Simulation summary

1. Pd2 Pt1 V1 (P4/mmm): DFT (r2SCAN) ΔHf -0.4 eV/atom
2. B1 Ga2 In1 P4 (R3m): DFT (r2SCAN) ΔHf -0.2 eV/atom
3. Ca2 O6 Pt1 Ti1 (I4/m): DFT (r2SCAN) ΔHf -2.6 eV/atom
4. Al1 Cu2 Pt1 (I-4m2): DFT (r2SCAN) ΔHf -0.5 eV/atom